Calculated properties

Task: estimate the HSE result for Rb2CuHCl6 (I4/mmm).
Answer: calculated minimum direct energy gap 1.81 eV and calculated energy gap including spin-orbit interaction 1.78 eV

Task: estimate the r2SCAN+rVV10 result for C<sub>3</sub>H<sub>4</sub>N<sub>4</sub>O (P2<sub>1</sub>/c).
Answer: calculated minimum direct energy gap 4.37 eV

Q: What does HSE give for CsHg<sub>2</sub>InBr<sub>4</sub> (P1)?
A: The calculated minimum direct energy gap is 3.05 eV, the calculated energy gap including spin-orbit interaction is 2.89 eV and the calculated spin-orbit-corrected direct band-gap energy is 3.03 eV.

Task: estimate the r²SCAN result for Sr<sub>2</sub>ZrTcO<sub>6</sub> (P4/mmm).
Answer: calculated minimum direct energy gap 1.78 eV